Simulation summary

Q: What does an independent-particle absorption spectrum (r²SCAN, shifted to HSE06's gap) give for YTa7O19 (yttrium heptatantalate) (P-6c2, no. 188)?
A: The computed absorption onset relative to the band gap is 0.11 eV, the double refraction for 589 nm light is 0.070 and the refractive index n (λ = 589 nm) is 2.20.

Task: estimate the an independent-particle absorption spectrum (r²SCAN+D4, shifted to HSE06's gap) result for beta′-arsenic telluride (P21/m, no. 11).
Answer: computed absorption onset relative to the band gap 0.12 eV, double refraction for 589 nm light 1.681 and refractive index n (λ = 589 nm) 5.84
When As2Te3 (phase not stated) is measured, the refractive index is 3.8 (film, wavelength 1-8 um).

Q: What does r²SCAN+U give for SrV3O7 (Pmmn) (gap: own, wavelength: 589, thickness: 500)?
A: The computed absorption onset relative to the band gap is 0.17 eV, the computed Kane energy at the minimum direct band gap is 0.03 eV, the refractive index n (λ = 589 nm) is 2.17 and the double refraction for 589 nm light is 0.294.

Q: What does an independent-particle absorption spectrum (r²SCAN+rVV10, shifted to HSE06's gap) give for ordered Ge0.5Si0.5S2 (I-4, no. 82)?
A: The computed absorption onset relative to the band gap is 0.44 eV, the double refraction for 589 nm light is 0.057 and the refractive index n (λ = 589 nm) is 2.44.